{"formula": "γ-La", "xc": "WC", "DOS near EF (about ±0.2 eV) [states/eV per atom]": 2.785, "average vF [10⁵ m/s]": 3.194}
{"formula": "CoNiGe2", "sg": "P21", "xc": "LDA", "DOS near EF (about ±0.2 eV) [states/eV per atom]": 0.502}
{"formula": "VSnSe4", "sg": "P-3m1", "xc": "PBE+D3(BJ)", "remark": "doubtful: the average over energy may be far from the value at the Fermi level itself, and can even change the other way", "DOS near EF (about ±0.2 eV) [states/eV per atom]": 0.432}
{"formula": "WPt", "sg": "Pmma", "case": "-2% biaxial strain in the (100) plane", "xc": "PBE", "DOS near EF (about ±0.2 eV) [states/eV per atom]": 0.667, "average vF [10⁵ m/s]": 4.005, "elastic strain energy [meV atom⁻¹]": 25.59, "average in-plane stress (σxx + σyy)/2 (tensile > 0) [GPa]": -13.77}
{"formula": "ZrNbSi2", "sg": "Pmc2_1", "xc": "PBEsol", "DOS near EF (about ±0.2 eV) [states/eV per atom]": 0.475}
{"formula": "DyRh3C", "sg": "Pm-3m", "xc": "revPBE+U", "DOS near EF (about ±0.2 eV) [states/eV per atom]": 1.752, "spin polarisation near the Fermi level [%]": -87.80, "largest on-site spin moment [μ_B]": 4.914}
{"formula": "Co2Ag2In3Al3", "sg": "Pm", "case": "under biaxial strain of -4.5% in the (001) plane", "xc": "SCAN", "DOS near EF (about ±0.2 eV) [states/eV per atom]": 0.350}
{"formula": "TaNb2C3", "sg": "Immm", "case": "at the lattice parameters of TaNb2N3", "xc": "LDA", "DOS near EF (about ±0.2 eV) [states/eV per atom]": 0.323}
{"formula": "PdPtCo2O4", "sg": "C2/m", "xc": "LDA", "DOS near EF (about ±0.2 eV) [states/eV per atom]": 0.164}
{"formula": "La2MoSbSe2", "sg": "P-4m2", "xc": "PBE", "DOS near EF (about ±0.2 eV) [states/eV per atom]": 0.818}
{"formula": "PtPdSi2", "sg": "Pmc2_1", "case": "under biaxial strain of +2.4% in the (010) plane", "xc": "PBE", "DOS near EF (about ±0.2 eV) [states/eV per atom]": 0.249}
{"formula": "HfZrVSe6", "sg": "P3m1", "xc": "PBE", "DOS near EF (about ±0.2 eV) [states/eV per atom]": 0.486, "spin polarisation near the Fermi level [%]": 35.54, "largest on-site spin moment [μ_B]": 1.714}